DFT results

formula, space group, system, functional, cleavage energy [J/m2]
BiSb3Se3Te3, Cm, "atomically thin sheet, thickness of 2 layers", PBE+D3(BJ), 0.4
hafnium trisulphide, P21/m, "atomically thin sheet, thickness of 2 layers", r2SCAN+D3(BJ), 0.4
1T-hafnium(IV) sulfide, P-3m1, "atomically thin sheet, 1-layer", PBE+D3(BJ), 0.4
1T-tantalum disulphide, -, "atomically thin sheet, 1-layer", rev-vdW-DF2, 0.4